According to PBEsol+DMFT, FeCoNi2 in P-3m1 has a computed band-gap energy of 0.00 eV.
According to rev-vdW-DF2, the (010) MgNiIn surface in Pnma (4.3 Å thick) has a computed band-gap energy of 0.00 eV.
According to r2SCAN+SOC, La2Pd2SiGe3 in Amm2 has a computed band-gap energy of 0.00 eV.
At the HSE06 hybrid DFT level, TiIn3 in I4/mmm shows a computed band-gap energy of 0.00 eV.
According to DFT (PBEsol), the (010) RbBr2Cl surface in Cm (10.2 Å thick) has a computed band-gap energy of 1.94 eV.
According to HSE06 hybrid DFT, the (100) Pt4Cu5Ge surface in P-1 (8.5 Å thick) has a computed band-gap energy of 0.00 eV.
According to r2SCAN meta-GGA, Ba2Al2P2O in I4/mmm has a computed band-gap energy of 0.00 eV.
At the HSE06 hybrid DFT level, the (110) Ti2RuRh surface in Fm-3m (10.8 Å thick) shows a computed band-gap energy of 0.00 eV.
According to MS-PBEl, the (100) In3NP2 surface in Imm2 (7.9 Å thick) has a computed band-gap energy of 1.18 eV.
At the optB88-vdW level, the (001) RbCuTe3 surface in C2/c (7.7 Å thick) shows a computed band-gap energy of 0.23 eV.
At the rVV10 level, In5Ga3Te4Se4 in Cm (remark: doubtful: the gap is so narrow that the bands may be crossed or inverted) shows a computed band-gap energy of 0.14 eV.
According to DFT-LDA, a 2D form of Hf3TiBi4 in Pmmn (number of layers: 1) has a computed band-gap energy of 0.00 eV.
According to r2SCAN meta-GGA, TaTe2Br2 in C2/m has a computed band-gap energy of 0.00 eV.
At the DFT (PBEsol) level, the (110) TiRuRhZn surface in F-43m (4.3 Å thick) shows a computed band-gap energy of 0.00 eV.
At the DFT (PBEsol) level, Rb2CaZn2Se4 in C2/m shows a computed band-gap energy of 1.76 eV.
According to B1WC, Mg3ZnSeS2Te in Pmm2 has a computed band-gap energy of 2.22 eV.
According to DFT (PBEsol), the (10-10) CsMo3Te3 surface in P6_3/m (8.7 Å thick) has a computed band-gap energy of 0.00 eV.
At the HSE06 hybrid DFT level, the (11-20) surface of Ni3AuInBi in P3m1 (6.6 Å film) shows a computed band-gap energy of 0.00 eV.
At the DFT (PBEsol) level, RbIn3 in I-4m2 (remark: doubtful: the gap is so narrow that the bands may be crossed or inverted) shows a computed band-gap energy of 0.08 eV.
At the AM05 level, a (110) film of Co2Pt (about 7 Å thick ({100} on the underlying cubic axes), with Rh for the outermost Co) shows a computed band-gap energy of 0.00 eV.
At the HSE06 hybrid DFT level, Ti2MoPd in Fm-3m shows a computed band-gap energy of 0.00 eV.
At the PBEsol+D3 level, GaBP2 in Cmmm shows a computed band-gap energy of 0.24 eV.
According to HSE06 hybrid DFT, the (110) IrPdCuGa surface in F-43m (6.3 Å thick) has a computed band-gap energy of 0.00 eV.
At the HSE12s level, Ir2CoZn in I-4m2 shows a computed band-gap energy of 0.00 eV.
According to HISS, Au3Ag in I4/mmm has a computed band-gap energy of 0.00 eV.
According to r2SCAN+D4, the (11-20) KBiSeTe surface in R3m (4.4 Å thick) has a computed band-gap energy of 2.05 eV.
According to BEEF-vdW, the (110) RuRh4Al5 surface in P4/mmm (4.2 Å thick) has a computed band-gap energy of 0.00 eV.
According to r2SCAN meta-GGA, a (101)-oriented film of Ta5Nb2 (~10 Å thick ({710} of the parent cubic lattice)) has a computed band-gap energy of 0.00 eV.
According to HISS, the (010) Lu2S2Te surface in Immm (7.8 Å thick) has a computed band-gap energy of 3.11 eV.
At the SG4 level, Ga5Ge in Cmmm shows a computed band-gap energy of 0.00 eV.
At the GAM level, Cu3AuAg6 in C2 shows a computed band-gap energy of 0.00 eV.
According to HSE06 hybrid DFT, the (0001) ZrTi2Ni9 surface in R-3m (18.7 Å thick) has a computed band-gap energy of 0.00 eV.